DFT results

When HfMnO4 (P21/c, monoclinic) is calculated with PBEsol, the theoretical Eg is 0.8 eV.
We ran r2SCAN on Ir2MnTa (P4/mmm, tetragonal) (↑↑↓ spin order) and found that its maximum local spin moment is 3.455 μB.
When MgZnO2 (R3m) is calculated with r2SCAN, the atomic volume is 12 A^3/atom.
When In4Y (P21/m, monoclinic) is calculated with PBEsol, the B0 is 59 GPa.